Simulation summary

DFT (PBEsol) run on Pb2Au2ScCa (P-3m1, trigonal) (remark: doubtful: it relaxed to a cell whose proportions differ from the given one's by over 8%; without LO-TO splitting) finished: highest-frequency Γ mode without LO–TO splitting = 204 cm-1
rVV10 run on InAlSi2S6 (Cm, monoclinic), [100] axis strained uniaxially by +1.2% (remark: without LO-TO splitting) finished: highest-frequency Γ mode without LO–TO splitting = 553 cm-1
MACE-MPA-0 (machine-learned potential) run on Ga2InN2As (Imm2, orthorhombic) (remark: doubtful: it relaxed to a cell whose proportions differ from the given one's by over 8%; without LO-TO splitting) finished: highest-frequency Γ mode without LO–TO splitting = 447 cm-1
r2SCAN meta-GGA run on Cu3Li (Pm-3m, cubic) (remark: without LO-TO splitting) finished: highest-frequency Γ mode without LO–TO splitting = 430 cm-1
HSE06 hybrid DFT run on Ir2LaB2N (I4/mmm, tetragonal), [001] axis strained uniaxially by +0.8% (remark: without LO-TO splitting) finished: highest-frequency Γ mode without LO–TO splitting = 1071 cm-1
HISS run on Ag4CuZn (C2/m, monoclinic) (remark: without LO-TO splitting) finished: highest-frequency Γ mode without LO–TO splitting = 179 cm-1
DFT (PBEsol) run on Al3BP3Sb (P3m1, trigonal), pressure: 4 GPa (remark: without LO-TO splitting) finished: highest-frequency Γ mode without LO–TO splitting = 548 cm-1
SevenNet-0 (machine-learned potential) run on Pt7Ni2 (P-31m), +2.4% biaxial strain in the (11-20) plane, other dimensions held (remark: without LO-TO splitting) finished: highest-frequency Γ mode without LO–TO splitting = 181 cm-1
DFT (PBEsol) run on ordered Hg0.5Zn0.5Se (Pmc21, orthorhombic), at the lattice parameters of HgCdSe2 (remark: without LO-TO splitting) finished: highest-frequency Γ mode without LO–TO splitting = 175 cm-1
GFN1-xTB (tight binding) run on Al3InP3Sb (Amm2, orthorhombic) (remark: without LO-TO splitting) finished: highest-frequency Γ mode without LO–TO splitting = 386 cm-1
r2SCAN meta-GGA run on Cs2SrZnBi2 (P-4m2) (remark: without LO-TO splitting) finished: highest-frequency Γ mode without LO–TO splitting = 146 cm-1
HSE06 hybrid DFT run on GaScIn2N4 (Cm), +2% biaxial strain in the (100) plane, other dimensions held (remark: without LO-TO splitting) finished: highest-frequency Γ mode without LO–TO splitting = 604 cm-1